Computed values

Task: estimate the r²SCAN + T-matrix result for the point defect O_i in 3C-silicon carbide (electrically neutral) (remark: not checked against measurements; rough, as an atom is too loosely held to be harmonic).
Answer: resonance frequency for phonon scattering 0.81 THz